First-principles data

Task: estimate the WC result for TiAu₄ intermetallic in #12.
Answer: D(E) averaged from about 0.2 eV below to about 0.2 eV above EF 0.476 states/eV per atom

Task: estimate the DFT-LDA result for NiRhPdGa intermetallic in #216 (+2% biaxial strain in the (001) plane, other dimensions held).
Answer: D(E) averaged from about 0.2 eV below to about 0.2 eV above EF 1.219 states/eV per atom, mean Fermi speed 1.610 10⁵ m/s, near-EF spin polarization -54.90 %, max. atomic spin moment ms 0.501 μ_B, energy relative to the unstrained structure 13.39 meV/atom and average in-plane stress (σxx + σyy)/2 (tensile > 0) 8.522 GPa

Task: estimate the r²SCAN result for Ta₆Mo intermetallic in #139 (at 3 GPa).
Answer: D(E) averaged from about 0.2 eV below to about 0.2 eV above EF 1.121 states/eV per atom

Q: What does r²SCAN give for Hf₆NiGa₂ intermetallic in #189 (-0.5% uniaxial strain along [0001])?
A: The D(E) averaged from about 0.2 eV below to about 0.2 eV above EF is 0.918 states/eV per atom and the σ_uniaxial (tensile > 0) is -0.895 GPa.